WO(P2O7) [C2/m] (temperature: 300 K) was studied in r2SCAN+rVV10, where its cubic forces at classical thermal displacements percent of harmonic equals 13, its four phonon percent of heat carrying phonons scattering equals 21 and its tunnelling percent of conductivity equals 7. Electrons in Hf7TiO16 [P1] was studied in r2SCAN + spin-orbit coupling (remark: The electrons are so heavy that they may hop rather than move in bands, which the calculation assumes), where its Seebeck coefficient at 600 K (doping 1e+18 per cm³) equals -819 μV/K, its Seebeck coefficient at 600 K (doping 1e+19 per cm³) equals -620 μV/K, its Seebeck coefficient at 600 K (doping 1e+20 per cm³) equals -422 μV/K and its Seebeck coefficient at 600 K (doping 1e+21 per cm³) equals -221 μV/K. pyrochlore Mn2Sb2O7 was studied in r2SCAN+U, where its rms displacement along one axis at 298 K (Mn) equals 0.109 Å, its rms displacement along one axis at 298 K (Sb) equals 0.052 Å and its rms displacement along one axis at 298 K (O) equals 0.087 Å. Within r2SCAN meta-GGA, MgSi2B12 [Pnma] (temperature: 600 K) is found to have a frequency below which heat is carried in 100 nm grains (50%) of 180 cm-1 and a frequency below which heat is carried in 100 nm grains (90%) of 421 cm-1. the titanium vanadium nitride TiV3N4 [Pm-3m] was studied in r2SCAN meta-GGA, where its formation energy equals -1.4 eV per atom. the scandium rhodium sulfide Sc3RhS6 [R-3] was studied in r2SCAN meta-GGA (remark: without LO-TO splitting), where its highest zone-center phonon equals 366 cm⁻¹. CaGe2VO7 [C2] was studied in r2SCAN+U and HSE06, where its elastic constant (C11) equals 255 GPa, its elastic constant (C12) equals 103 GPa, its elastic constant (C13) equals 116 GPa, its elastic constant (C22) equals 169 GPa, its elastic constant (C23) equals 110 GPa and its elastic constant (C33) equals 222 GPa. Within r2SCAN meta-GGA, the Sn 3d core level of Sr2SnSe3F2 [Pnma] (reference: white tin, in space group 141) is found to have a binding energy from the valence band top of 485.62 eV, a binding energy shift of 0.72 eV, an initial state part of the shift of -0.35 eV and a screening part of the shift of 1.07 eV.